Simulation summary

monoclinic ScIn2SiS2 (space group C2/c, no. 15), at 1 GPa
functional: optB88-vdW
density of states within about 0.4 eV of the Fermi level: 0.255 states/eV per atom

orthorhombic intermetallic Ru6In5Sn (space group Cmmm, no. 65), +2% biaxial strain in the (001) plane, other dimensions held
functional: r2SCAN meta-GGA
density of states within about 0.4 eV of the Fermi level: 0.975 states/eV per atom
energy relative to the unstrained cell: 15.59 meV/atom
mean in-plane stress, positive in tension: 7.391 GPa

Ni3PdRu4Bi8 (space group P-3m1)
functional: DFT (PBEsol)
density of states within about 0.4 eV of the Fermi level: 0.688 states/eV per atom

trigonal MoRuIrO6 (molybdenum ruthenium iridium oxide) (space group P3m1, no. 156)
functional: DFT (PBEsol)
density of states within about 0.4 eV of the Fermi level: 0.340 states/eV per atom
spin polarisation near the Fermi level: -13.95 %
largest spin moment on one atom: 1.609 μB

tetragonal In8O8Te3S (space group P4/mmm, no. 123)
functional: HSE06 hybrid DFT
density of states within about 0.4 eV of the Fermi level: 0.129 states/eV per atom

tetragonal HfTiPt2Cu2In2 (space group I-4, no. 82)
functional: r2SCAN meta-GGA
density of states within about 0.4 eV of the Fermi level: 0.401 states/eV per atom

monoclinic Ga3PAs2 (space group C2/c, no. 15)
functional: DFT-LDA
density of states within about 0.4 eV of the Fermi level: 0.470 states/eV per atom

monoclinic HfZr2SnTe8 (hafnium zirconium tin telluride) (space group P2/m, no. 10)
functional: rVV10
density of states within about 0.4 eV of the Fermi level: 0.406 states/eV per atom
shear modulus (Hill average): 14.68 GPa
Young's modulus (Hill average): 37.73 GPa
Poisson's ratio (Hill average): 0.286

rhombohedral Ba4IrSe6 (barium iridium selenide) (space group R-3c, no. 167)
functional: DFT-LDA
density of states within about 0.4 eV of the Fermi level: 0.659 states/eV per atom

rhombohedral ordered Sn1.5Ge0.5C5 (space group R3m, no. 160)
functional: r2SCAN meta-GGA
density of states within about 0.4 eV of the Fermi level: 0.081 states/eV per atom

tetragonal intermetallic TiFe4Al8 (space group I4/mmm, no. 139), at 5 GPa
functional: r2SCAN meta-GGA
remark: doubtful
density of states within about 0.4 eV of the Fermi level: 0.437 states/eV per atom
spin polarisation near the Fermi level: -25.42 %
shear modulus (Hill average): 100.4 GPa
Young's modulus (Hill average): 246.0 GPa
elastic constant C11: 328.7 GPa
elastic constant C12: 57.53 GPa

TiCoIrPt (space group P4222)
functional: r2SCAN+rVV10
density of states within about 0.4 eV of the Fermi level: 0.660 states/eV per atom
spin polarisation near the Fermi level: -32.72 %
largest spin moment on one atom: 1.917 μB

W5Se8 (space group C2/m), on the lattice of W5Te8
functional: DFT (PBEsol)
density of states within about 0.4 eV of the Fermi level: 0.630 states/eV per atom

trigonal intermetallic Ni5Cu7 (space group P3m1, no. 156), -2.4% biaxial strain in the (0001) plane
functional: vdW-DF2
density of states within about 0.4 eV of the Fermi level: 0.927 states/eV per atom
spin polarisation near the Fermi level: -21.46 %
largest spin moment on one atom: 0.330 μB

RuTiTaO6 (space group P42nm), -1.5% biaxial strain in the (001) plane
functional: BEEF-vdW
density of states within about 0.4 eV of the Fermi level: 0.335 states/eV per atom
spin polarisation near the Fermi level: -71.77 %
largest spin moment on one atom: 0.781 μB

trigonal Ca3Au2Zn2Sb4 (calcium gold zinc antimonide) (space group P-3m1, no. 164)
functional: SG4
density of states within about 0.4 eV of the Fermi level: 0.137 states/eV per atom

cubic Ag6PO5Br (space group F-43m, no. 216)
functional: vdW-DF
density of states within about 0.4 eV of the Fermi level: 0.471 states/eV per atom

cubic Bi2Ir2O7 (bismuth iridium oxide) (space group Fd-3m, no. 227)
functional: r2SCAN-L
density of states within about 0.4 eV of the Fermi level: 0.358 states/eV per atom

trigonal W3Si5C8 (space group P3m1, no. 156)
functional: MGGAC
density of states within about 0.4 eV of the Fermi level: 0.298 states/eV per atom

D024 TiPt3 (space group P63/mmc), +2% biaxial strain in the (0001) plane
functional: DFT (PBEsol)
remark: doubtful: the average over energy may be far from the value at the Fermi level itself, and can even change the other way
density of states within about 0.4 eV of the Fermi level: 0.589 states/eV per atom

RuSi2 (space group Immm)
functional: r2SCAN meta-GGA
density of states within about 0.4 eV of the Fermi level: 0.199 states/eV per atom

trigonal In2Al4P3Bi3 (space group P3m1, no. 156)
functional: DFT (PBEsol)
density of states within about 0.4 eV of the Fermi level: 0.173 states/eV per atom

monoclinic intermetallic Au6Sn5 (space group C2/c, no. 15), on the lattice of Cu6Sn5
functional: r2SCAN meta-GGA
remark: doubtful: this method may have relaxed the cell to another structure than the given one
density of states within about 0.4 eV of the Fermi level: 0.274 states/eV per atom

orthorhombic intermetallic HfTiRh6In4 (space group Amm2, no. 38)
functional: EV93
density of states within about 0.4 eV of the Fermi level: 0.491 states/eV per atom